Formula & Symmetry & System & Method & Remark & Result \\
\hline
Ca8AuBi5 & I-4 & neutral Ca-on-Bi antisite (site 2 of 2), 28-atom cell & optB86b-vdW & - & calculated highest occupied to lowest unoccupied eigenvalue gap 0.000 eV \\
Sr2CuGaO3S & P4/nmm & Sn substituting for Ga, 25% Sn & r²SCAN & - & calculated highest occupied to lowest unoccupied eigenvalue gap 0.000 eV \\
Si4Ge3Sn & Cmm2 & Co_Si center (next to 1 Ge, 2 Si and 1 Sn), 1/16 substitution & HSE & doubtful: the moment doesn't fit the electron count, so bands are partly filled on this k-mesh & calculated highest occupied to lowest unoccupied eigenvalue gap 0.000 eV; total magnetic moment per cell 1.502 Bohr magnetons; largest atomic spin magnetic moment 1.856 Bohr magnetons \\
inverse perovskite SnCa3O & - & - & r2SCAN+D3(BJ) & - & calculated highest occupied to lowest unoccupied eigenvalue gap 0.117 eV \\
MoHf2O6 & C2/m & vanadium replacing Hf, 25% V doping & HSE & - & calculated highest occupied to lowest unoccupied eigenvalue gap 1.179 eV; total magnetic moment per cell 5 Bohr magnetons; largest atomic spin magnetic moment 1.695 Bohr magnetons \\
Hg5SSeTe3 & Cm & Bi_Te center (site 3 of 3), 1/9 substitution & GGA-PBEsol & - & calculated highest occupied to lowest unoccupied eigenvalue gap 0.000 eV \\
In3PAsSb & Pmm2 & neutral As_P center (site 2 of 2), simulation box of 24 atoms & TM & - & calculated highest occupied to lowest unoccupied eigenvalue gap 0.017 eV \\
AlIn6As6Sb & R3m & - & SOGGA & - & calculated highest occupied to lowest unoccupied eigenvalue gap 0.000 eV \\
Cd2Zn4S3Se3 & P3m1 & neutral Zn interstitial, 48-atom cell & DSH & - & calculated highest occupied to lowest unoccupied eigenvalue gap 0.000 eV \\
AgAuS4 & P2/c & As_S center (site 1 of 2), 1/16 substitution & r2SCAN+D3(BJ) & - & calculated highest occupied to lowest unoccupied eigenvalue gap 0.000 eV \\
Hg2Zn2Se3Te & P-4m2 & Mg substituting for Zn, 1 in 8 & r2SCAN+rVV10 & - & calculated highest occupied to lowest unoccupied eigenvalue gap 0.144 eV \\
Hg3PbTe4 & P-43m & - & LDA & - & calculated highest occupied to lowest unoccupied eigenvalue gap 0.027 eV \\